Task: estimate the PET-MAD-S 1.6 (machine-learned potential) result for HfNb3N4 (space group R-3m, no. 166).
Answer: G_H 89.67 GPa, isotropic Young's modulus in the Voigt–Reuss–Hill (VRH) scheme 239.9 GPa, elastic modulus C11 364.9 GPa, elastic modulus C12 153.8 GPa, elastic modulus C13 216.5 GPa and elastic modulus C33 311.5 GPa

Q: What does MACE-MPA-0 (machine-learned potential) give for LuGaAl2O6 (space group R3, no. 146)?
A: The G_H is 90.92 GPa, the isotropic Young's modulus in the Voigt–Reuss–Hill (VRH) scheme is 235.3 GPa, the elastic modulus C11 is 344.9 GPa, the elastic modulus C12 is 156.9 GPa, the elastic modulus C13 is 105.3 GPa and the elastic modulus C33 is 302.0 GPa.

Q: What does PBEsol give for Al2NP (space group P3m1)?
A: The G_H is 51.62 GPa, the isotropic Young's modulus in the Voigt–Reuss–Hill (VRH) scheme is 134.2 GPa, the elastic modulus C11 is 173.2 GPa, the elastic modulus C12 is 83.81 GPa, the elastic modulus C13 is 62.77 GPa and the elastic modulus C33 is 248.8 GPa.

Q: What does r2SCAN+rVV10 give for cubic cesium cadmium chloride?
A: The G_H is 18.42 GPa, the isotropic Young's modulus in the Voigt–Reuss–Hill (VRH) scheme is 47.72 GPa, the elastic modulus C11 is 70.69 GPa, the elastic modulus C12 is 22.93 GPa and the elastic modulus C44 is 15.47 GPa.